DFT results

Calculations on breakdown of Al(CH3)3 already adsorbed on Al/Ir-terminated IrAl(110) into Al(CH3)2* and CH3* with optB88-vdW//rev-vdW-DF2 (remark: this method puts whole depositions too far uphill; a bond is so stretched that an adsorbate may be little more than its pieces) yield a ΔrE for separately adsorbed species of -0.17 eV.
With RPBE//rev-vdW-DF2, we obtain for BOH* → OH* + B* on Ru(0001) (remark: not checked against measurements) a ΔrE for separately adsorbed species of 1.32 eV.
Calculations on the reaction Ru(EtCp)2 → Ru(EtCp)* + EtCp* (Ru(EtCp)2 = bis(ethylcyclopentadienyl)ruthenium) at a full inhibitor layer of bis(dimethylamino)dimethylsilane (bound by SiMe2(NMe2)2 → SiC4H12N* + C2H6N*; 1.3 per nm²) on pristine W(110) (1.48 nm² cell) with r2SCAN+rVV10 (remark: not checked against measurements; the inhibitors move aside, over an unknown barrier) yield a ΔE_rxn (separated reactants → adsorbed products) of 0.25 eV.
With optB88-vdW//r2SCAN+rVV10, we obtain for the reaction aniline → C6H6N* + H* (by C-H scission) on pristine Ir(111) (1.02 nm² cell) (remark: not checked against measurements) an E(adsorbed products) − E(separated reactants), with the surface annealed of -1.33 eV.
Calculations on CH3CH(CH3)NHCCH(ads) → CH3CH(CH3)NCCH(ads) + H(ads) on CoSi(100) with mixed Co/Si termination with optB88-vdW//rev-vdW-DF2 (remark: not checked against measurements) yield a ΔrE for separately adsorbed species of 0.07 eV.
Calculations on the reaction BH3(g) → BH2* + H* (dissociative adsorption) at two neighbouring rebonded atoms at a step's foot (bare Si and bare Si) on Si(001)-(2×1) with SB steps having rebonded edges and H passivation away from the reaction site (4.73 nm² cell) with ωB97M-V//r2SCAN+rVV10 (remark: not checked against measurements) yield a reaction energy from separated reactants to product of -2.65 eV.
With optB88-vdW//rev-vdW-DF2, we obtain for the reaction CH3* → CH2* + H* on Si-terminated CoSi2(111) (remark: not checked against measurements) a ΔrE for separately adsorbed species of 0.40 eV.
Calculations on the step from Si3H8* + F* to SiH3SiH2SiH2* + HF* on the C49-TiSi2(021) slab terminated by silicon (axes chosen so that b > c > a) with optB88-vdW//rev-vdW-DF2 (remark: not checked against measurements; an adsorbate has partly split) yield a ΔrE for separately adsorbed species of 0.68 eV.
Calculations on CH2CHCH2O* + O* → CHCHCH2O* + OH* on Co(0001) with rev-vdW-DF2 (remark: not checked against measurements) yield a ΔrE for separately adsorbed species of 0.36 eV.
Calculations on breakdown of CH3NH already adsorbed on Si/Ti-terminated Ti5Si3(0001) into CH3* and NH* with rev-vdW-DF2 (remark: not checked against measurements; the program warned about an electronic state) yield a ΔrE for separately adsorbed species of -1.99 eV.
With rev-vdW-DF2//r2SCAN+rVV10, we obtain for the reaction Mo(CO)6 → Mo(CO)5* + CO at a full inhibitor layer of ethanol (bound by EtOH + OH* → C2H5O* + H2O; 5.4 per nm²), less one molecule per cell, on OH-terminated amorphous Al2O3 (7.2 OH nm⁻²) (1.11 nm² cell) (remark: not checked against measurements; one patch of a glass that a learned potential made; the separated products may be too high; the slab has a lower form) a ΔE_rxn (separated reactants → separated products) of 2.27 eV.
With r2SCAN on r2SCAN+rVV10 geometries, we obtain for the reaction Si-O + NH3 → Si-NH2 + H-O of one molecule with one Si-O bond in Al2SiO5 with an amorphous structure (at one 1.66 Å bond picked as typical, with the attacked Si bonded to 4 O, and the leaving O to 1 Si and 2 Al at angles of 106° and 116° to the bond) (remark: the same calculation in r2SCAN+rVV10 missed its lab check on reaction energies; a learned potential made the glass; other bonds change too; the search is unsure in glasses with a metal; the attacked bond doesn't fully break) a reaction energy relative to the gas-phase molecule and the pristine glass (negative = exothermic) of 1.53 eV.